First-principles data

crystal, symmetry, case, method, remark, result
AuCu3, Pmmm, -, r2SCAN meta-GGA, -, density of states N(E) averaged over approximately E_F ± 0.4 eV 0.282 states/eV per atom
TaV5W6, #71, -, HSE06 hybrid DFT, doubtful: it includes the strain energy of another functional's geometry, E_form -0.07 eV per atom
Ta3W2Mo, Cmmm, "(010) surface, 20.3 Å film", r2SCAN meta-GGA, -, specific surface energy 2.98 J m-2
A15 Ti3Ir, -, "Mg dopant on an Ir site, 1 in every 8 substituted", r2SCAN+SOC, -, substitutional energy 3.38 eV
VPtGa, #107, "neutral Ga vacancy, simulation box of 27 atoms", GGA-PBEsol, -, density of states N(E) averaged over approximately E_F ± 0.4 eV 0.601 states/eV per atom
ordered GaP0.2As0.8, #119, -, WC, -, average electron effective mass 0.04 m0
Nb2W2Mo, #42, "(110) facet, film 7.8 angstroms in thickness", HISS, -, calculated band gap E_g 0.00 eV
Pt, -, "Pb at a substitutional site, 1 in every 27 substituted", GGA-PBEsol, -, density of states N(E) averaged over approximately E_F ± 0.4 eV 1.354 states/eV per atom